First-principles data

At the GGA-PBEsol level, Bi2O2Se (I4/mmm) (at 2.5 GPa) shows a ΔV/V<sub>0</sub> of -2.676 %. At the r²SCAN level, Zn2SiO4 (I-42m) (at 3 GPa) shows a ΔV/V<sub>0</sub> of -2.508 %. At the r²SCAN level, MgAs<sub>2</sub> (I4<sub>1</sub>22) (pressure: 2 GPa) shows a ΔV/V<sub>0</sub> of -4.197 %. According to HSE06, dilithium peroxide (P4<sub>2</sub>/mnm) (pressure: 5 GPa) has a ΔV/V<sub>0</sub> of -8.415 %.